MgCd3S4 [R3m, No. 160], -1.5% biaxial strain parallel to (10-10) by mBEEF -> volume 24.6 Å³ per atom
YGaO2S [P4mm] by DFT (PBEsol) -> lowest optical phonon at the zone centre (negative if imaginary) 157.5 cm⁻¹, mean electronic relative permittivity 5.107, mean lattice thermal conductivity at 300 K 14.71 W/(m K), lattice thermal conductivity across the c axis at 300 K 16.39 W/(m K), lattice thermal conductivity along the c axis at 300 K 11.37 W/(m K), mean lattice thermal conductivity at 300 K with a single isotope of each element 14.78 W/(m K)